| compound | symmetry | system | method | remark | result |
|---|---|---|---|---|---|
| ordered In0.375Ga0.625Te0.375Se0.625 | P3m1 | +1.6% biaxial strain in the (11-20) plane, other dimensions held | PBE+D3(BJ) | - | calculated energy band gap 0.0 eV |
| ordered Sc0.75Al0.25N | P-43m | +1.5% uniaxial strain along [110], other dimensions held | r2SCAN | without LO-TO splitting | highest-frequency Γ mode without LO–TO splitting 629 cm⁻¹ |
| Ta3Nb3CN5 | Cm | -0.8% biaxial strain in the (001) plane | MACE-MPA-0 (machine-learned potential) | - | E_strained − E_unstrained 2.726 meV/atom; mean in-plane stress (negative in compression) -5.077 GPa |
| CdMnSe2 | Cm | +1.6% biaxial strain in the (010) plane | PET-OMat-S (machine-learned potential) | - | volume 28 Å^3/atom |